Compound; System; Functional; Remark; Result
otherwise H-covered Si(110); band of the Si-H stretch of SiH bonded to Ge and two Si (one mode per cell) at the reacting site after the step Cl* + H* → HCl(g) (at two bonded surface atoms (Ge-Cl and Ge-H)), 1.3 nm² cell; DFT-PBEsol; "not checked against measurements; the product may have lower forms"; integrated IR absorption intensity per cell, polarised along the surface normal 6.6 km/mol
(101) surface of α-cristobalite SiO2 with 4.9 Q³ silanols/nm²; band of the O-H stretch of OH bonded to Si (2 modes per cell) at the reacting site before the step O-H* + Si(nPr)Cl3 → O-SiCl3* + C3H8, 1.6 nm² per periodic cell; DFT-PBEsol; "not checked against measurements; rough, from few k-points"; IR intensity per cell summed over both in-plane directions 800 km/mol
β-Si3N4(0001) surface terminated with 6.0 NH2 and 6.0 NH per nm²; band of the rock of NH2 bonded to Si (one mode per cell) at the reacting site before the step N-H* + SiH3(NiPr2) → N-SiH3* + HNiPr2, 1.5 nm² per periodic cell; DFT-PBEsol; "not checked against measurements; less sure, as it couples to atoms that were held; rough, from few k-points"; IR intensity per cell summed over both in-plane directions 35 km/mol
H-covered Ge(001)-2×1, with its top layer of Si; "band of the bend of H bonded to two Si (mixed with the bend of SiH bonded to two Ge; the higher in wavenumber of 2 such; one mode per cell) at the reacting site after the step H* + H* → H2(g) (with both atoms from the first of two neighbouring top atoms that aren't dimerised (SiH-H and SiH-H); each site atom also has an outer H), 2.6 nm² per periodic cell"; DFT-PBEsol; "not checked against measurements; the product may have lower forms; rough, from few k-points"; IR intensity per cell summed over both in-plane directions 0.6 km/mol